First-principles data

With SevenNet-l3i5 (machine-learned potential), we obtain for orthorhombic Ba3 Ir2 O8 Sr1 (Amm2) a volume of 15.6 Å³ per atom. With HISS, we obtain for a neutral native palladium interstitial in rhombohedral Bi1 Pd2 Sr1 (R-3m) (32 atoms/cell) a density of states within about 0.4 eV of the Fermi level of 0.323 states/eV per atom. Calculations on Ruddlesden-Popper Rb3Cd2Cl7 with r2SCAN+D4 yield an electron effective mass of 0.45 electron masses. Calculations on the (0 0 1) orthorhombic La1 Mg2 Y2 surface (Cmcm) (slab thickness = 8.2 Å) with r2SCAN+SOC (remark: doubtful: it includes the strain energy of another functional's geometry) yield a surface energy of 0.94 J/m². Calculations on cubic C6 Cr23 (Fm-3m) with LDA (remark: doubtful: it includes the strain energy of another functional's geometry) yield a formation energy of -0.13 eV per atom. Experimentally, C6 Cr23 (Fm-3m) has a formation enthalpy of -87.2 kcal/mol, or -0.13 eV/atom (298 K). Calculations on hexagonal B1 Co4 La1 (P6/mmm) with HSE12s (remark: doubtful: it relaxed to a cell whose proportions differ from the given one's by over 8%) yield a density of states within about 0.4 eV of the Fermi level of 0.460 states/eV per atom, a spin polarisation near the Fermi level of -14.42 % and a largest spin moment on one atom of 2.527 μB. With HSE06, we obtain for the (11-20) rhombohedral Cd2 S1 Te4 Zn3 surface (R3m) (slab thickness = 4.3 Å) a calculated smallest direct gap of 3.134 eV. With PBE0, we obtain for a neutral S-on-Se antisite (site 3 of 4) in Ge8S3Se5 (P1) (32-atom cell) a calculated widest gap near the Fermi level of 2.278 eV and a calculated gap between filled and empty levels of 2.278 eV.